Calculated properties

With rev-vdW-DF2, we obtain for SrAg2SiS3Se (P1) a mean electron mass of 0.24 m_e. With r2SCAN+D3(BJ)-ATM, we obtain for YLu3O8 (Cm, #8) a mean electron mass of 4.11 m_e. With vdW-DF2, we obtain for K2LaBiTe4 (P2/m, #10) a mean electron mass of 0.23 m_e. Calculations on In5AlP6 (P3m1, #156) with DFT (r2SCAN) yield a mean electron mass of 0.11 m_e. With DFT (r2SCAN), we obtain for CsSbTeO6 (P312) a mean electron mass of 0.51 m_e. With HSE06+D3(BJ), we obtain for ZnSeSC2O6F6 (R3, #146) a mean electron mass of 1.10 m_e. Calculations on CaZnTeO5 (C2/c, #15) with DFT (r2SCAN) yield a mean electron mass of 0.37 m_e. With DFT (LDA), we obtain for KClF2 (R-3m, #166) a mean electron mass of 1.25 m_e. With hybrid DFT (HSE06), we obtain for RbLaSSe (R3m, #160) a mean electron mass of 0.59 m_e. With DFT (r2SCAN), we obtain for YPdAs (F-43m, #216) (remark: doubtful) a mean electron mass of 0.08 m_e. Calculations on InSiP (R3m, #160) with DFT (r2SCAN) (remark: doubtful) yield a mean electron mass of 0.19 m_e. Calculations on MgZn4Te2Se3 (P1) with DFT (r2SCAN) yield a mean electron mass of 0.14 m_e. Calculations on Hg2GeTe4 (I-42m) with DFT-PBEsol yield a mean electron mass of 0.05 m_e. Calculations on CsRbAsBr5 (Imm2) with SCAN+rVV10 (remark: doubtful) yield a mean electron mass of 0.68 m_e. Calculations on Mg2Hg2ZnS5 (R3m, #160) with DFT (LDA) yield a mean electron mass of 0.09 m_e. With DFT-PBEsol, we obtain for Fr4ZnAs2 (R-3m, #166) (remark: doubtful: the gap is so narrow that the bands may be inverted) a mean electron mass of 0.19 m_e. With GLLB-SC, we obtain for BeZn2CdTe4 (P-42m, #111) a mean electron mass of 0.15 m_e. Calculations on Ge2Zn3O5 (Cm) with DFT (LDA) yield a mean electron mass of 0.60 m_e. Calculations on ZnGe2O5 (C2/c, #15) with optB88-vdW yield a mean electron mass of 0.26 m_e. With DFT (LDA), we obtain for Be2CdPbSe4 (I-4) a mean electron mass of 0.35 m_e. With DFT (r2SCAN), we obtain for MgAs4O8 (P-1, #2) a mean electron mass of 0.93 m_e. With DFT (LDA), we obtain for ZnGePSb (Cc, #9) a mean electron mass of 0.03 m_e. With DFT (r2SCAN), we obtain for PbGe3Si2N8 (R3m, #160) a mean electron mass of 0.20 m_e. Calculations on Mg2Pb2SSe3 (P3m1, #156) with DFT-PBEsol yield a mean electron mass of 0.65 m_e.